Computed values

When tetragonal Co2NiIn [I4/mmm] (+2.4% biaxial strain in (001), no Poisson relaxation) is calculated with GGA-PBE, the net magnetic moment is 0.83 μB/atom.
We ran r²SCAN on austenite (Fe) (remark: not the ground state) and found that its net magnetic moment is 2.72 μB/atom. Experimentally, Fe (fcc, Fm-3m) has a saturation moment per atom of 2.5 μB (film, metastable fcc, epitaxial, high-spin, lattice constant 3.65 A).